Calculated properties

Within DFT (r2SCAN), Mg3PtGa3 [C2/m] is found to have an occupation n_5d per Pt atom of 9.2, a normalized first moment of the occupied Pt 5d projected density of states about EF of -3.80 eV, an occupation n_4s per Ga atom of 1.4, a normalized first moment of the occupied Ga 4s projected density of states about EF of -6.50 eV, an occupation n_4p per Ga atom of 2.8 and a normalized first moment of the occupied Ga 4p projected density of states about EF of -3.20 eV.
Within DFT (r2SCAN), HfTiCSb [P6_3mc] is found to have a ΔHf of -0.79 eV atom⁻¹.
Within DFT (r2SCAN), TbTmAg2O4 [P-3m1] is found to have a distance between the nearest silver and oxygen atoms of 2.06 angstrom, a distance between the nearest thulium and oxygen atoms of 2.25 angstrom and a distance between the nearest terbium and oxygen atoms of 2.28 angstrom.
Within DFT (r2SCAN), Y3Rh2PtIn3 [P-62m] is found to have a Fermi-level DOS including spin-orbit effects of 0.55 per eV per atom.
La2Cu3GaGe4 [P-4m2] was studied in DFT (r2SCAN), where its La-5d N(EF) per eV per La atom equals 0.22, its La-4f N(EF) per eV per La atom equals 0.079, its Cu-3d N(EF) per eV per Cu atom equals 0.072, its Ga-4s N(EF) per eV per Ga atom equals 0.058, its Ga-4p N(EF) per eV per Ga atom equals 0.076 and its Ge-4s N(EF) per eV per Ge atom equals 0.025.
Within DFT (r2SCAN), Y2MgGeO6 [R-3] is found to have an occupation n_4d per Y atom of 1.2, a mean energy of the filled yttrium 4d states measured from the valence band edge of -2.38 eV, an occupation n_4s per Ge atom of 0.5, a mean energy of the filled germanium 4s states measured from the valence band edge of -6.97 eV, an occupation n_4p per Ge atom of 0.9 and a mean energy of the filled germanium 4p states measured from the valence band edge of -4.20 eV.
Within DFT (r2SCAN), Sc4MgRu [P4/mmm] is found to have a magnetic moment per atom of 0.00 Bohr magnetons per atom.
Tl2CdSiSe4 [I-42m] was studied in r2SCAN+rVV10, where its cell volume per atom equals 26.6 Å3/atom.